{"formula": "Al₃B₄N₇", "sg": "No. 160", "case": "+0.5% uniaxial strain parallel to [112̄0]", "xc": "DFT (PBEsol)", "hole mass (harmonic mean over directions) [m_e]": 0.950, "energy relative to the unstrained cell [meV/atom]": 0.222, "uniaxial stress, positive in tension [GPa]": 2.002}
{"formula": "Ba₂MoO₅", "sg": "No. 107", "xc": "TPSS", "remark": "doubtful", "hole mass (harmonic mean over directions) [m_e]": 4.254}
{"formula": "C₅H₅BrClN", "sg": "No. 29", "case": "at 0.5 GPa", "xc": "HSE06+D3(BJ)", "remark": "doubtful", "hole mass (harmonic mean over directions) [m_e]": 4.169}
{"formula": "ordered Si₀.₁₂₅Ge₀.₈₇₅", "sg": "No. 115", "case": "at 1.5 GPa", "xc": "rSCAN", "hole mass (harmonic mean over directions) [m_e]": 0.094}
{"formula": "C₁₈H₁₀Cl₂O₂S₂", "sg": "No. 2", "case": "-1.2% uniaxial strain parallel to [100]", "xc": "HSE06+D3(BJ)", "remark": "doubtful", "hole mass (harmonic mean over directions) [m_e]": 7.494}
{"formula": "C₄H₉NO₄Se", "sg": "No. 7", "case": "at 4 GPa", "xc": "DFT (r2SCAN)", "hole mass (harmonic mean over directions) [m_e]": 1.462}
{"formula": "AuO₆ScSr₂", "sg": "No. 225", "xc": "DFT (LDA)", "remark": "doubtful", "hole mass (harmonic mean over directions) [m_e]": 2.282}
{"formula": "O₆Sr₃W", "sg": "No. 12", "case": "+2% biaxial strain parallel to (010), zero out-of-plane strain", "xc": "DFT (r2SCAN)", "hole mass (harmonic mean over directions) [m_e]": 2.579, "energy relative to the unstrained cell [meV/atom]": 9.283, "mean in-plane stress, positive in tension [GPa]": 5.030}